DFT results

Task: estimate the r2SCAN meta-GGA result for the (32-51) twin boundary of hexagonal close-packed Zr (remark: r2SCAN puts another bulk phase lower; may depend on the cell's size).
Answer: radius of the largest interstitial hole, to the nearest nucleus 2.29 Å